Calculated properties

r2SCAN+rVV10 run on surface-hydroxylated m-HfO2(-111) (2.3 OH_t and 2.3 OH_br per nm²), C atom (in C4H10Ga; bonded to 3 H and C; 1.4 Å above the adsorbate-free surface's top heavy atom) of the adsorbed product of the step O-H* + GaEt3 → O-GaEt2* + C2H6, surface coverage 0.76 nm⁻² (remark: the product may have lower forms) finished: shortest C–H bond length = 1.09 angstrom, maximum C–H bond length = 1.10 angstrom, bond distance R(C–C) = 1.53 angstrom